MoN (molybdenum mononitride) [P6_3/mmc]; LAK; electronic density of states near the Fermi level (within about 0.4 eV): 0.401 states/eV per atom
ramsdellite MnO2 [Pnma], (100) surface, 9.0 Å film; DFT (r2SCAN) (remark: not the ground state); maximum local spin moment: 2.461 μ_B
Si2N2O (disilicon dinitride oxide), (110) surface slab, about 14 Å thick, with P for the outermost N; revPBE+D3; electron affinity: 3.77 eV
RuNiAl2 [Fm-3m], Au_Ni center, 1 in 8; MS2; electronic density of states near the Fermi level (within about 0.4 eV): 0.390 states/eV per atom
Li4MgHg2Ge [R3m], Ag_Hg center (8-fold site), 1 in 8; DFT-PBEsol; lattice parameter a: 4.538 Å; lattice parameter c: 22.85 Å; doped-site bond distance d_avg, averaged over the 8 nearest neighbours: 2.753 Å; relative change in volume per atom: -0.961 %
AuAlSe2 [Pmn2_1], ultrathin sheet, 1 layer; DFT (LDA) (remark: doubtful); valence band maximum below the vacuum level: 5.49 eV
SnGe3 [R3m], neutral Vac_Sn center, 28-atom cell, Sn-rich; DFT (r2SCAN); defect formation energy: 2.49 eV
SnGeTe2 [Cm], (010) surface plane, 6.5 Å film; hybrid DFT (HSE06); valence band maximum below the vacuum level: 4.67 eV
CdZnTe2 [P3m1], (11-20) surface, 6.6 Å film; HSE06@PBE; calculated band-gap energy: 2.67 eV
InGaAlP3 [Cm], neutral Vac_P center (next to 1 Al, 1 Ga and 2 In), 36-atom cell; RPBE (remark: doubtful); calculated largest spacing between adjacent energy levels near the Fermi level: 0.748 eV
Ti8Si7Ge [C2/m], Ga_Si center (site 3 of 4), 1 in 14; PET-MAD-S 1.6 (machine-learned potential); substitution energy: 0.04 eV
WMoO6 [P4/nmm], F_O center (next to 1 W), 1 in 24; WC; calculated largest spacing between adjacent energy levels near the Fermi level: 0.214 eV; calculated energy gap between occupied and unoccupied states: 0.000 eV
TaMoN2 [Pmm2], O_N center (next to 2 Mo and 4 Ta), 6.25% O; DFT (r2SCAN); electronic density of states near the Fermi level (within about 0.4 eV): 0.401 states/eV per atom
Ta3Ge5Si [C2], Nb_Ta center (next to 7 Ge and 3 Si), 1 in 9; MACE-MPA-0 (machine-learned potential); substitution energy: -0.35 eV
ScTaC2 [R-3m]; DFT-PBEsol; lattice parameter a: 3.173 Å; lattice parameter c: 15.78 Å
Ni3TeO6 (nickel orthotellurate) [R3], Ta_Te center, 1 in 4; DFT-PBEsol (remark: doubtful: the moment doesn't fit the electron count, so bands are partly filled on this k-mesh); total spin magnetic moment of the cell: 8.819 μ_B; maximum local spin moment: 1.471 μ_B